DFT results

ZnNiLa(10-10) [P-62m, hexagonal] (18.9 Å film) was studied in LDA, where its density of states N(E) averaged over approximately EF ± 0.2 eV equals 0.774 states/eV per atom.
The (001) surface of C54 TiSi2 [Fddd] (4.3 Å film) was studied in PBE, where its density of states N(E) averaged over approximately EF ± 0.2 eV equals 0.784 states/eV per atom.
Within PBEsol, rutile-type tungsten dioxide(001) (9.3 Å film) is found to have a density of states N(E) averaged over approximately EF ± 0.2 eV of 0.313 states/eV per atom.
The (10-11) face of GeSb2Te4 (GST124) [R-3m, rhombohedral] (7.3 Å film) was studied in WC, where its density of states N(E) averaged over approximately EF ± 0.2 eV equals 0.671 states/eV per atom.